Compound & Space group & Theory & Remark & Hole mass (harmonic mean over directions) [m_e] \\
\hline
monoclinic Ag$_{2}$CdCl$_{4}$ & No. 12 & DFT-r2SCAN & doubtful & 3.055 \\